Computed values

## Rb2Hg3ZnF12 (R-3m)
r2SCAN meta-GGA results
average Bader volume of Rb: 30.0 Å³
average Bader volume of Hg: 17.0 Å³
average Bader volume of Zn: 7.8 Å³
average Bader volume of F: 16.2 Å³